DFT results

NbMoSi(10-10) slab (P-62m), 6.0 Å thick; PBEsol; surface energy per unit area 2.97 J/m²
FePt3Ga (C2/c), (010) surface, 21.7 Å film; HSEsol (remark: doubtful: it includes the strain energy of another functional's geometry); surface energy per unit area 2.19 J/m²